formula; symmetry; functional; calculated band gap [eV]
CaTi(BO3)2; R-3; HSE06; 4.91
KYMnO4; No. 57; HSE06; 1.64
Rb2Si2O5; No. 72; r²SCAN; 4.85
sulvanite-type Cu3NbS4; -; DD-RSH-CAM with spin-orbit coupling; 3.15